Simulation summary

La2InBi4 [P-4m2] by r²SCAN+rVV10 → 5d orbital population per La atom (occupied states) 2.1, 4f orbital population per La atom (occupied states) 0.2, centre of gravity of the occupied La 4f states with respect to the Fermi energy -1.63 eV, 5s orbital population per In atom (occupied states) 1.2, centre of gravity of the occupied In 5s states with respect to the Fermi energy -6.31 eV, 5p orbital population per In atom (occupied states) 1.9
monoclinic BaSn₂O₃ [No. 5] by r²SCAN → 2p orbital population per O atom (occupied states) 5.1, band center ε_2p − E_VBM of occupied O states -3.00 eV
monoclinic Zr₂CoRhAs₂ [No. 6] by r²SCAN → 4s orbital population per As atom (occupied states) 1.5, band center ε_4s − E_VBM of occupied As states -11.49 eV, 4p orbital population per As atom (occupied states) 3.8, band center ε_4p − E_VBM of occupied As states -3.67 eV
tetragonal Sr₂Pt₄BiAs₃ [No. 115] by r²SCAN → 5d orbital population per Pt atom (occupied states) 9.0, centre of gravity of the occupied Pt 5d states with respect to the Fermi energy -3.38 eV, 6s orbital population per Bi atom (occupied states) 1.8, centre of gravity of the occupied Bi 6s states with respect to the Fermi energy -11.32 eV, 6p orbital population per Bi atom (occupied states) 3.3, centre of gravity of the occupied Bi 6p states with respect to the Fermi energy -3.87 eV
rhombohedral Ba₂CaBiO₆ [No. 148] by r²SCAN → 2p orbital population per O atom (occupied states) 5.1, centre of gravity of the occupied O 2p states with respect to the Fermi energy -1.29 eV
orthorhombic NbFeRuIr [No. 47] by r²SCAN → 4d orbital population per Nb atom (occupied states) 4.2, centre of gravity of the occupied Nb 4d states with respect to the Fermi energy -3.35 eV, 3d orbital population per Fe atom (occupied states) 6.5, centre of gravity of the occupied Fe 3d states with respect to the Fermi energy -3.03 eV, 4d orbital population per Ru atom (occupied states) 7.4, centre of gravity of the occupied Ru 4d states with respect to the Fermi energy -2.70 eV
rhombohedral BaCa₆Mg [No. 166] by r²SCAN → 5p orbital population per Ba atom (occupied states) 6.0, centre of gravity of the occupied Ba 5p states with respect to the Fermi energy -14.22 eV
orthorhombic Sr₂In [No. 63] by r²SCAN → 5s orbital population per In atom (occupied states) 1.7, centre of gravity of the occupied In 5s states with respect to the Fermi energy -5.10 eV, 5p orbital population per In atom (occupied states) 2.9, centre of gravity of the occupied In 5p states with respect to the Fermi energy -1.13 eV
triclinic C₁₆H₁₁N₅O₇ [No. 2] by r²SCAN+rVV10 → 2p orbital population per C atom (occupied states) 2.7, band center ε_2p − E_VBM of occupied C states -5.15 eV, 1s orbital population per H atom (occupied states) 0.7, band center ε_1s − E_VBM of occupied H states -6.16 eV, 2p orbital population per O atom (occupied states) 4.4, band center ε_2p − E_VBM of occupied O states -3.44 eV
monoclinic Cs₆SI₂Br₂ [No. 12] by r²SCAN+rVV10 → 5p orbital population per Cs atom (occupied states) 6.0, band center ε_5p − E_VBM of occupied Cs states -8.48 eV, 3p orbital population per S atom (occupied states) 5.5, band center ε_3p − E_VBM of occupied S states -0.03 eV, 5p orbital population per I atom (occupied states) 5.8, band center ε_5p − E_VBM of occupied I states -2.07 eV
monoclinic BaCuBS₃ [No. 12] by r²SCAN → 5p orbital population per Ba atom (occupied states) 6.0, band center ε_5p − E_VBM of occupied Ba states -12.57 eV, 3d orbital population per Cu atom (occupied states) 9.7, band center ε_3d − E_VBM of occupied Cu states -1.79 eV, 2p orbital population per B atom (occupied states) 2.3, 3p orbital population per S atom (occupied states) 4.8
Tl2InPaTe4 [P2/m] by r²SCAN+rVV10 → 6d orbital population per Pa atom (occupied states) 2.7, 5f orbital population per Pa atom (occupied states) 1.7, centre of gravity of the occupied Pa 5f states with respect to the Fermi energy -1.11 eV, 5s orbital population per Te atom (occupied states) 1.7, centre of gravity of the occupied Te 5s states with respect to the Fermi energy -11.21 eV, 5p orbital population per Te atom (occupied states) 4.2
monoclinic Zr₂₀Ge₁₃ [No. 10] by r²SCAN → 4d orbital population per Zr atom (occupied states) 3.1, centre of gravity of the occupied Zr 4d states with respect to the Fermi energy -1.85 eV, 4s orbital population per Ge atom (occupied states) 1.3, centre of gravity of the occupied Ge 4s states with respect to the Fermi energy -8.83 eV, 4p orbital population per Ge atom (occupied states) 3.0, centre of gravity of the occupied Ge 4p states with respect to the Fermi energy -2.74 eV
hexagonal GdYF₆ [No. 174] by r²SCAN → 5d orbital population per Gd atom (occupied states) 0.9, band center ε_5d − E_VBM of occupied Gd states -2.39 eV, 4f orbital population per Gd atom (occupied states) 7.0, band center ε_4f − E_VBM of occupied Gd states -0.59 eV, 4d orbital population per Y atom (occupied states) 0.9, band center ε_4d − E_VBM of occupied Y states -2.37 eV
tetragonal CaMg₄Rh₂ [No. 136] by r²SCAN → 4d orbital population per Rh atom (occupied states) 9.1, centre of gravity of the occupied Rh 4d states with respect to the Fermi energy -1.81 eV
orthorhombic rubidium tetrafluoroborate (RbBF₄) [No. 62] by r²SCAN → 4p orbital population per Rb atom (occupied states) 6.0, band center ε_4p − E_VBM of occupied Rb states -5.88 eV, 2p orbital population per B atom (occupied states) 0.8, band center ε_2p − E_VBM of occupied B states -3.84 eV, 2p orbital population per F atom (occupied states) 5.6, band center ε_2p − E_VBM of occupied F states -1.65 eV
Ca7Sb3O2 [I4/mmm] by r²SCAN → 5s orbital population per Sb atom (occupied states) 1.8, centre of gravity of the occupied Sb 5s states with respect to the Fermi energy -10.36 eV, 5p orbital population per Sb atom (occupied states) 4.9, centre of gravity of the occupied Sb 5p states with respect to the Fermi energy -3.48 eV, 2p orbital population per O atom (occupied states) 5.4, centre of gravity of the occupied O 2p states with respect to the Fermi energy -5.89 eV
orthorhombic Rb₅GeP₃ [No. 62] by r²SCAN+rVV10 → 4p orbital population per Rb atom (occupied states) 6.0, band center ε_4p − E_VBM of occupied Rb states -12.15 eV, 4s orbital population per Ge atom (occupied states) 1.3, band center ε_4s − E_VBM of occupied Ge states -9.24 eV, 4p orbital population per Ge atom (occupied states) 2.6, 3p orbital population per P atom (occupied states) 4.4
trigonal LiMgPd₂In₂ [No. 164] by r²SCAN → 4d orbital population per Pd atom (occupied states) 9.5, centre of gravity of the occupied Pd 4d states with respect to the Fermi energy -3.33 eV, 5s orbital population per In atom (occupied states) 1.2, centre of gravity of the occupied In 5s states with respect to the Fermi energy -6.16 eV, 5p orbital population per In atom (occupied states) 2.5, centre of gravity of the occupied In 5p states with respect to the Fermi energy -3.06 eV
monoclinic PuSnCl₅ [No. 11] by r²SCAN+rVV10 → 6d orbital population per Pu atom (occupied states) 1.8, 5f orbital population per Pu atom (occupied states) 5.2, band center ε_5f − E_VBM of occupied Pu states -0.65 eV, 5s orbital population per Sn atom (occupied states) 1.9, band center ε_5s − E_VBM of occupied Sn states -5.20 eV, 5p orbital population per Sn atom (occupied states) 1.3
monoclinic Ti₂V₄Ge₃C₃ [No. 15] by r²SCAN → 3d orbital population per Ti atom (occupied states) 2.9, centre of gravity of the occupied Ti 3d states with respect to the Fermi energy -2.84 eV, 3d orbital population per V atom (occupied states) 3.9, centre of gravity of the occupied V 3d states with respect to the Fermi energy -2.68 eV, 4s orbital population per Ge atom (occupied states) 1.4, centre of gravity of the occupied Ge 4s states with respect to the Fermi energy -9.05 eV
monoclinic Ba₂CeThS₆ [No. 14] by r²SCAN+rVV10 → 5f orbital population per Th atom (occupied states) 0.7, band center ε_5f − E_VBM of occupied Th states -0.83 eV, 3p orbital population per S atom (occupied states) 4.8, band center ε_3p − E_VBM of occupied S states -1.22 eV
orthorhombic Ta₁₄NbV [No. 65] by r²SCAN → 5d orbital population per Ta atom (occupied states) 4.0, centre of gravity of the occupied Ta 5d states with respect to the Fermi energy -1.74 eV, 4d orbital population per Nb atom (occupied states) 4.4, centre of gravity of the occupied Nb 4d states with respect to the Fermi energy -1.70 eV, 3d orbital population per V atom (occupied states) 3.8, centre of gravity of the occupied V 3d states with respect to the Fermi energy -1.41 eV
Ni3TiTe4 [P-43m] by r²SCAN → 5p orbital population per Te atom (occupied states) 4.3, centre of gravity of the occupied Te 5p states with respect to the Fermi energy -3.37 eV